DFT results

[RPBE] Σ61 (954)[-111] symmetric tilt grain boundary in fcc Rh (remark: the same calculation in r2SCAN missed its lab check): σ_GB (grain boundary energy) = 1.224 J/m2
[r2SCAN] a-In-Zn-O (cation ratio In:Zn = 1:3), O atom (bonded to 2 In and 2 Zn; 2.71 Å from the defect) at an O vacancy (charge 0; the missing O was bonded to 2 In and 2 Zn; nearest metals Zn at 1.6 Å, In at 2.0 Å, Zn at 2.2 Å, In at 2.6 Å and Zn at 2.7 Å) (remark: not checked against measurements; a learned potential made the glass; it may ionize in a larger cell; with the core hole its sign may differ): O 1s binding energy shift without final-state effects, relative to the O average in the defect-free film = 0.21 eV, initial-state O 1s core-level binding energy shift relative to the same atom in the defect-free structure = 0.13 eV
[LAK on r2SCAN geometries] a-In–Ga–Zn–O with cation ratio In:Ga:Zn = 4:2:3, O atom (neighbours Ga at 1.80 Å (which has 3 O), Zn at 1.97 Å (4 O), In at 2.05 Å (5 O); 2.92 Å from the defect) at an O vacancy (charge +1; the missing O was bonded to 1 In, 1 Ga and 2 Zn; nearest metals Ga at 1.7 Å, Zn at 2.1 Å, Zn at 2.2 Å, In at 2.4 Å and Zn at 3.5 Å) (remark: a learned potential made the glass; this form is never the stable one in HSE06): site-projected s spin magnetisation (PAW sphere) = 0.005 electrons, n_p↑ − n_p↓ within the atomic PAW sphere = 0.050 electrons
[ωB97M-V//ωB97X-D3(BJ)] gas-phase ligand exchange between WOCl4 and SiH3N(CH3)2 to form WO(N(CH3)2)Cl3 and SiH3Cl: Eckart tunneling correction factor for the highest transition state at 100 °C = 1, Eckart tunneling correction factor for the highest transition state at 200 °C = 1, Eckart tunneling correction factor for the highest transition state at 300 °C = 1, Eckart tunneling correction factor for the highest transition state at 400 °C = 1
[r2SCAN+rVV10] EtSH adsorbed on TiN(111), with a full layer of NH in the places of the next N, adsorbed without dissociation, 1.08/nm² (remark: an idealized termination): E_def,surf = 0.03 eV, adsorbate strain energy (distortion/interaction analysis) = 0.01 eV, interaction energy between the distorted adsorbate and distorted surface = -0.47 eV, nonlocal dispersion component of E_ads = -0.27 eV
[a collision-limit estimate on ωB97M(2)//PBE0-D3(BJ) with Lindemann falloff] gas-phase reaction Ru(C2H5)Cp(CO)2 → Ru(C2H5)(CO)2 + Cp (remark: not checked against measurements; far from the other functionals): log10 of the upper-bound rate coefficient in s⁻¹ (300 °C, 100 Pa N2 buffer gas) = -17.2
[optB88-vdW on rev-vdW-DF2 geometries] clean Au(111) single-crystal surface, ordered monolayer of the carboxylic acid C5H10O2 (R-COOH → RCOO* + ½ H2, R = butyl), 3.92 molecules/nm², 2 per cell (remark: this kind of calculation missed its lab check; such changes were mostly too negative; noisy by about 0.05 eV; without the herringbone reconstruction): Φ_coated − Φ_uncoated = -0.69 eV
[ωB97M-V//ωB97X-D3(BJ)] H atom elimination from gaseous CH3CF=CH2 upon electron capture to leave the CH2CFCH2⁻ anion, parent molecule: 2-fluoropropene (remark: not checked against measurements): thermodynamic threshold energy at 0 K = 2.89 eV